| Formula | Space group | Method | Resistivity at 300 K [μΩ cm] |
|---|---|---|---|
| Pt2CuAg | P-3m1 | DFT-PBEsol | 4.4 |
| NaZn4SnAs2 | R-3m | DFT-PBEsol | 41.7 |
| RhPdBe2 | P4/mmm | DFT (r2SCAN) | 4.8 |
| BaIn4 | I4/mmm | DFT-PBEsol | 27.2 |